DFT results

Compound & System & Theory & Remark & E_c,int from the path's maximum slope, forward direction [MV/cm] & Backward intrinsic coercive field (maximum-slope estimate from the switching path) [MV/cm] \\
\hline
polar orthorhombic (Pca21) ZrO2 with Y on 12.5% of the cation sites and Mo on 6.25% of the cation sites & stress-free, one quasi-random Zr26Y4Mo2O64 cell, uniform polarization reversal through the tetragonal structure & r²SCAN+rVV10 & this method missed its lab check; the path passes a structure below both polar states; probably an upper bound; real films switch at far lower fields & 9.3 & 10.7 \\
vacancy-compensated Sr-doped Pca2₁ HfO2, Sr on 3.12% of cation sites and vacancies on 1.56% of O sites & +1% biaxially strained (001) film, disorder represented by a single Hf31SrO63 SQS, concerted polarization flip via Pbcm as the oxygens pass between cations from one side of their plane to the other & r²SCAN+rVV10 & this method missed its lab check; real films switch at far lower fields & 17.8 & 17.7 \\
polar orthorhombic Hf0.5Zr0.5O2 containing Sn on 6.25% of cation sites and uncompensated V_O on 1.56% of O sites & zero stress, one Hf15Zr15Sn2O63 SQS supercell, coherent switching, oxygen moving across the cation planes, Pbcm pathway & DFT (LDA) & the same calculation in r2SCAN+rVV10 missed its lab check; real films switch at far lower fields & 14.6 & 15.2 \\
polar Pca2₁ phase of Hf0.5Zr0.5O2 with 6.25 cat.% Ti & -1% biaxially strained (001) film, disorder represented by a single Hf15Zr15Ti2O64 SQS, concerted polarization flip via Pbcm as the oxygens pass between cations from one side of their plane to the other & DFT (PBEsol) & the same calculation in r2SCAN+rVV10 missed its lab check; real films switch at far lower fields & 15.9 & 15.9 \\
polar orthorhombic (Pca21) Hf0.75Zr0.25O2 with uncompensated vacancies on 4.69% of the O sites & stress-free, one quasi-random Hf24Zr8O61 cell, uniform polarization reversal through the tetragonal structure & DFT (LDA) & the same calculation in r2SCAN+rVV10 missed its lab check; real films switch at far lower fields & 13.3 & 14.0 \\
GaN (wurtzite), Er content 8.33% of cation sites & σ = 0, Ga44Er4N48 SQS (one configuration), homogeneous P reversal, wurtzite → h-BN-like → inverted wurtzite & DFT (PBEsol) & the same calculation in r2SCAN+rVV10 missed its lab check; real films switch at far lower fields & 34.6 & 34.7 \\
vacancy-compensated Sr-doped Pca2₁ ZrO2, Sr on 3.12% of cation sites and vacancies on 1.56% of O sites & ε = +2% (biaxial), (111) film, Zr31SrO63 SQS supercell, uniform P reversal, spacer and polar layers trading places & DFT (LDA) & the same calculation in r2SCAN+rVV10 missed its lab check; real films switch at far lower fields & 7.2 & 5.6 \\
HfO2 in the polar orthorhombic Pca2_1 phase & (011) film, biaxial strain ε = -3%, uniform switching, spacer layer becoming polar and polar layer becoming spacer & DFT (LDA) & the same calculation in r2SCAN+rVV10 missed its lab check; real films switch at far lower fields & 16.2 & 16.1 \\
vacancy-compensated Al-doped Pca2₁ HfO2, Al on 6.25% of cation sites and vacancies on 1.56% of O sites & (001) film with ε_xx = ε_yy = -3% in the film plane, one Hf30Al2O63 SQS supercell, all polar units switched together via the tetragonal phase & r²SCAN+rVV10 & this method missed its lab check; real films switch at far lower fields & 15.5 & 14.8 \\
vacancy-compensated Gd-doped Pca2₁ Hf0.5Zr0.5O2, Gd on 6.25% of cation sites and vacancies on 1.56% of O sites & (111) film with ε_xx = ε_yy = +3% in the film plane, one Hf15Zr15Gd2O63 SQS supercell, all polar units switched together via the tetragonal phase & r²SCAN+rVV10 & this method missed its lab check; real films switch at far lower fields & 11.0 & 2.6 \\
polar Pca2₁ phase of HfO2 with 6.25 cat.% Sc and F on 3.12% of anion sites & fully relaxed, one Hf30Sc2O62F2 SQS, uniform switching through the tetragonal P4_2/nmc structure & r²SCAN+rVV10 & this method missed its lab check; real films switch at far lower fields & 19.7 & 18.0 \\
polar Pca2₁ phase of Hf0.5Zr0.5O2 with 6.25 cat.% Ge & σ = 0, one Hf15Zr15Ge2O64 SQS supercell, coherent polarization reversal with polar/spacer layer exchange & DFT (PBEsol) & the same calculation in r2SCAN+rVV10 missed its lab check; another path to the same state is lower; real films switch at far lower fields & 10.6 & 10.9 \\
Zr-substituted wurtzite GaN (cation-site fraction 6.25%) with compensating cation vacancies (cation-site fraction 2.08%) & σ = 0, Ga44Zr3N48 SQS (one configuration), homogeneous P reversal, wurtzite → h-BN-like → inverted wurtzite & DFT (PBEsol) & the same calculation in r2SCAN+rVV10 missed its lab check; real films switch at far lower fields & 30.1 & 30.1 \\
polar orthorhombic (space group No. 29) Hf0.5Zr0.5O2 co-substituted with La (6.25% of cation sites) and Ge (3.12% of cation sites) plus compensating O-site vacancies (1.56% of O sites) & fully relaxed, one Zr15Hf14La2GeO63 SQS, uniform switching through the tetragonal P4_2/nmc structure & DFT (LDA) & the same calculation in r2SCAN+rVV10 missed its lab check; includes an atom's hop to another site; real films switch at far lower fields & 15.5 & 7.9 \\
AlN (wurtzite), Sc content 50% of cation sites & 0% biaxially strained (0001) film, disorder represented by a single Al24Sc24N48 SQS, concerted polarization flip through the flat-layered hexagonal structure & DFT (r2SCAN) & the same calculation in r2SCAN+rVV10 missed its lab check; real films switch at far lower fields & 12.2 & 11.7 \\
O-substituted wurtzite Al0.75Sc0.25N (anion-site fraction 12.5%) with compensating cation vacancies (cation-site fraction 4.17%) & σ = 0, Al34Sc12N42O6 SQS (one configuration), homogeneous P reversal, wurtzite → h-BN-like → inverted wurtzite & DFT (r2SCAN) & the same calculation in r2SCAN+rVV10 missed its lab check; real films switch at far lower fields & 20.4 & 17.0 \\
polar Pca2₁ phase of ZrO2 with 6.25 cat.% Ti & -3% biaxially strained (111) film, disorder represented by a single Zr30Ti2O64 SQS, concerted polarization flip via Pbcm as the oxygens pass between cations from one side of their plane to the other & DFT (LDA) & the same calculation in r2SCAN+rVV10 missed its lab check; real films switch at far lower fields & 12.9 & 11.1 \\
vacancy-compensated Al-doped Pca2₁ Hf0.5Zr0.5O2, Al on 6.25% of cation sites and vacancies on 1.56% of O sites & -2% biaxially strained (001) film, disorder represented by a single Hf15Zr15Al2O63 SQS, concerted polarization flip via Pbcm as the oxygens pass between cations from one side of their plane to the other & DFT (PBEsol) & the same calculation in r2SCAN+rVV10 missed its lab check; real films switch at far lower fields & 16.4 & 13.2 \\
vacancy-compensated Co-doped Pca2₁ HfO2, Co on 3.12% of cation sites and vacancies on 1.56% of O sites & σ = 0, one Hf31CoO63 SQS supercell, coherent polarization reversal with polar/spacer layer exchange & DFT (PBEsol) & the same calculation in r2SCAN+rVV10 missed its lab check; another path to the same state is lower; real films switch at far lower fields & 17.5 & 14.8 \\
zinc- and titanium-codoped wurtzite GaN, with 16.7% and 16.7% of cation sites occupied, respectively & σ = 0, Ga32Zn8Ti8N48 SQS (one configuration), homogeneous P reversal, wurtzite → h-BN-like → inverted wurtzite & DFT (r2SCAN) & the same calculation in r2SCAN+rVV10 missed its lab check; real films switch at far lower fields & 29.0 & 29.3 \\
GaN (wurtzite), Y content 41.7% of cation sites & σ = 0, Ga28Y20N48 SQS (one configuration), homogeneous P reversal, wurtzite → h-BN-like → inverted wurtzite & DFT (LDA) & the same calculation in r2SCAN+rVV10 missed its lab check; real films switch at far lower fields & 16.3 & 18.9 \\
vacancy-compensated Ca-doped Pca2₁ ZrO2, Ca on 3.12% of cation sites and vacancies on 1.56% of O sites & -3% biaxially strained (111) film, disorder represented by a single Zr31CaO63 SQS, concerted polarization flip via Pbcm as the oxygens pass between cations from one side of their plane to the other & DFT (LDA) & the same calculation in r2SCAN+rVV10 missed its lab check; real films switch at far lower fields & 12.7 & 15.5 \\
vacancy-compensated Ca-doped Pca2₁ Hf0.5Zr0.5O2, Ca on 3.12% of cation sites and vacancies on 1.56% of O sites & +2% biaxially strained (111) film, disorder represented by a single Zr16Hf15CaO63 SQS, concerted polarization flip via Pbcm as the oxygens pass between cations from one side of their plane to the other & DFT (LDA) & the same calculation in r2SCAN+rVV10 missed its lab check; real films switch at far lower fields & 19.8 & 17.6 \\
wurtzite GaN with Lu on 4.17% of the cation sites & stress-free, one quasi-random Ga46Lu2N48 cell, uniform polarization reversal through the layered hexagonal structure & DFT (PBEsol) & the same calculation in r2SCAN+rVV10 missed its lab check; real films switch at far lower fields & 37.5 & 37.5 \\